- gas-phase protolysis Rh(acac)3 + HI → Rh(acac)2I + Hacac, Hacac: acetylacetone (enol), acac: acetylacetonate: ωB97M-V//ωB97X-D3(BJ) (remark: this method missed its lab check on activation energies) enthalpy of activation at 298 K (singlet pathway, from separated reactants) 72.8 kJ/mol
- gas-phase reaction SiCl3(CH2CH2CH3) + Si(OH)(OSiH3)3 → Si(OSiH3)3(OSiCl2(CH2CH2CH3)) + HCl, second reactant: a molecular model of a lone silanol; surface modeled: silica: ωB97M-V//ωB97X-D3(BJ) (remark: not checked against measurements; part of the path wasn't followed, so the barrier may be higher) enthalpy of activation at 298 K (singlet pathway, from separated reactants) 46.3 kJ/mol